Calculated properties

Task: estimate the rev-vdW-DF2 result for HN(CH3)2 adsorbed on Si-terminated ZrSi2(021) (axes c < a < b).
Answer: ZPE change on adsorption 0.07 eV, q_ads (Bader) -0.06 e, work function change upon adsorption at one adsorbate per 0.92 nm² -1.33 eV and highest-frequency harmonic mode of the adsorbate 3115 cm⁻¹

Task: estimate the rev-vdW-DF2 result for adsorbed HF on Si-terminated NiSi₂(111).
Answer: ZPE change on adsorption 0.03 eV, q_ads (Bader) -0.08 e, work function change upon adsorption at one adsorbate per 1.15 nm² 0.54 eV and highest-frequency harmonic mode of the adsorbate 3606 cm⁻¹

Q: What does rev-vdW-DF2 give for adsorbed TaBr₅ on Al-terminated Al₃Ta(110)?
A: The ZPE change on adsorption is 0.01 eV, the q_ads (Bader) is -1.83 e, the work function change upon adsorption at one adsorbate per 1.4 nm² is 0.97 eV and the highest-frequency harmonic mode of the adsorbate is 184 cm⁻¹.

Task: estimate the rev-vdW-DF2 result for HI on Si-terminated tetragonal WSi₂(112) (remark: some starts fell apart, so it may be short-lived).
Answer: ZPE change on adsorption 0.02 eV, q_ads (Bader) -0.04 e, work function change upon adsorption at one adsorbate per 1.24 nm² -0.02 eV and highest-frequency harmonic mode of the adsorbate 1732 cm⁻¹

Task: estimate the rev-vdW-DF2 result for SiH3N(C(CH3)(NCH(CH3)2))(CH(CH3)2) adsorbed on Ni-terminated δ-Ni2Si(100) (axes b < a < c).
Answer: ZPE change on adsorption -0.04 eV, q_ads (Bader) 0.00 e, work function change upon adsorption at one adsorbate per 1.57 nm² -0.93 eV and highest-frequency harmonic mode of the adsorbate 3045 cm⁻¹

Q: What does rev-vdW-DF2 give for SiH3CH3 adsorbed on Ru/Si-terminated CsCl-type RuSi(110)?
A: The ZPE change on adsorption is -0.01 eV, the q_ads (Bader) is 0.10 e, the work function change upon adsorption at one adsorbate per 0.97 nm² is -0.47 eV and the highest-frequency harmonic mode of the adsorbate is 3020 cm⁻¹.

Task: estimate the rev-vdW-DF2 result for SiClF₃/CoSi(100) with mixed Co/Si termination.
Answer: ZPE change on adsorption 0.02 eV, q_ads (Bader) -0.03 e, work function change upon adsorption at one adsorbate per 1.17 nm² -0.24 eV and highest-frequency harmonic mode of the adsorbate 972 cm⁻¹

Task: estimate the rev-vdW-DF2 result for W(110) with adsorbed BH₂F.
Answer: ZPE change on adsorption 0.01 eV, q_ads (Bader) -0.70 e, work function change upon adsorption at one adsorbate per 1.14 nm² 0.10 eV and highest-frequency harmonic mode of the adsorbate 1600 cm⁻¹

Task: estimate the rev-vdW-DF2 result for SiFI₃(ads) on IrSi(011) (b < a < c setting) with outermost Si layer (remark: some starts fell apart, so it may be short-lived).
Answer: ZPE change on adsorption 0.01 eV, q_ads (Bader) 0.10 e, work function change upon adsorption at one adsorbate per 1.57 nm² -0.25 eV and highest-frequency harmonic mode of the adsorbate 850 cm⁻¹

Q: What does rev-vdW-DF2 give for HCN/CoSi₂(110) with mixed Co/Si termination?
A: The ZPE change on adsorption is 0.07 eV, the q_ads (Bader) is -1.60 e, the work function change upon adsorption at one adsorbate per 1.21 nm² is -0.06 eV and the highest-frequency harmonic mode of the adsorbate is 2935 cm⁻¹.

Q: What does rev-vdW-DF2 give for Mo(110) with adsorbed SiCl₂?
A: The ZPE change on adsorption is 0.03 eV, the q_ads (Bader) is -0.69 e, the work function change upon adsorption at one adsorbate per 1.12 nm² is -0.06 eV and the highest-frequency harmonic mode of the adsorbate is 381 cm⁻¹.

Task: estimate the rev-vdW-DF2 result for CH3CH2NHCH3 adsorbed on Ru(0001).
Answer: ZPE change on adsorption 0.04 eV, q_ads (Bader) 0.10 e, work function change upon adsorption at one adsorbate per 1.02 nm² -1.17 eV and highest-frequency harmonic mode of the adsorbate 3257 cm⁻¹

Task: estimate the rev-vdW-DF2 result for H2O adsorbed on N-terminated ε-TaN(10-11).
Answer: ZPE change on adsorption 0.09 eV, q_ads (Bader) 0.00 e, work function change upon adsorption at one adsorbate per 1.12 nm² -0.42 eV and highest-frequency harmonic mode of the adsorbate 3629 cm⁻¹

Task: estimate the rev-vdW-DF2 result for Al(C₂H₅)₂Br on the γ-TiAl(110) surface terminated by Al (remark: some starts fell apart, so it may be short-lived).
Answer: ZPE change on adsorption 0 eV, q_ads (Bader) -1.10 e, work function change upon adsorption at one adsorbate per 1.37 nm² 0.09 eV and highest-frequency harmonic mode of the adsorbate 3000 cm⁻¹

Q: What does rev-vdW-DF2 give for CH₃Cl* on Si-terminated TiSi₂(021) (C49 phase, cell with a < c < b)?
A: The ZPE change on adsorption is 0.02 eV, the q_ads (Bader) is 0.00 e, the work function change upon adsorption at one adsorbate per 1.36 nm² is -0.24 eV and the highest-frequency harmonic mode of the adsorbate is 3081 cm⁻¹.

Task: estimate the rev-vdW-DF2 result for CH₃NH₂* on NiSi(010) (Ni/Si termination, cell with b < a < c).
Answer: ZPE change on adsorption 0.08 eV, q_ads (Bader) -0.05 e, work function change upon adsorption at one adsorbate per 1.16 nm² -0.89 eV and highest-frequency harmonic mode of the adsorbate 3248 cm⁻¹

Q: What does rev-vdW-DF2 give for MoBr4 adsorbed on Si-terminated hexagonal MoSi2(10-11) (remark: the surface itself rearranges)?
A: The ZPE change on adsorption is 0.03 eV, the q_ads (Bader) is -1.17 e, the work function change upon adsorption at one adsorbate per 1.07 nm² is 0.23 eV and the highest-frequency harmonic mode of the adsorbate is 266 cm⁻¹.

Q: What does rev-vdW-DF2 give for adsorbed MoF₃ on Si-terminated Mo₃Si(110)?
A: The ZPE change on adsorption is 0.04 eV, the q_ads (Bader) is -1.21 e, the work function change upon adsorption at one adsorbate per 1.35 nm² is 0.58 eV and the highest-frequency harmonic mode of the adsorbate is 612 cm⁻¹.

Task: estimate the rev-vdW-DF2 result for Rh(211) with adsorbed Al(CH₃)₃ (remark: some starts fell apart, so it may be short-lived).
Answer: ZPE change on adsorption 0.01 eV, q_ads (Bader) 0.76 e, work function change upon adsorption at one adsorbate per 1.07 nm² -0.76 eV and highest-frequency harmonic mode of the adsorbate 3009 cm⁻¹

Q: What does rev-vdW-DF2 give for the Mo₂N(001) slab (β phase, Mo/N termination) with HBr adsorbed (remark: some starts fell apart, so it may be short-lived)?
A: The ZPE change on adsorption is 0.03 eV, the q_ads (Bader) is -0.05 e, the work function change upon adsorption at one adsorbate per 1.08 nm² is -0.34 eV and the highest-frequency harmonic mode of the adsorbate is 2138 cm⁻¹.

Q: What does rev-vdW-DF2 give for Pt(MeCp)(CH3)3 adsorbed on Pt(111)?
A: The ZPE change on adsorption is -0.04 eV, the q_ads (Bader) is 0.37 e, the work function change upon adsorption at one adsorbate per 1.69 nm² is -1.56 eV and the highest-frequency harmonic mode of the adsorbate is 3102 cm⁻¹.

Task: estimate the rev-vdW-DF2 result for HI adsorbed on Cu(111).
Answer: ZPE change on adsorption 0.02 eV, q_ads (Bader) 0.09 e, work function change upon adsorption at one adsorbate per 0.9 nm² -0.60 eV and highest-frequency harmonic mode of the adsorbate 2074 cm⁻¹

Q: What does rev-vdW-DF2 give for HI/CoAl(110) with mixed Al/Co termination?
A: The ZPE change on adsorption is 0.03 eV, the q_ads (Bader) is 0.05 e, the work function change upon adsorption at one adsorbate per 0.91 nm² is -0.58 eV and the highest-frequency harmonic mode of the adsorbate is 1908 cm⁻¹.

Task: estimate the rev-vdW-DF2 result for C₂H₆ adsorbed on the Si-terminated HfSi(210) surface (b < c < a).
Answer: ZPE change on adsorption 0.02 eV, q_ads (Bader) -0.04 e, work function change upon adsorption at one adsorbate per 1.07 nm² -0.41 eV and highest-frequency harmonic mode of the adsorbate 3019 cm⁻¹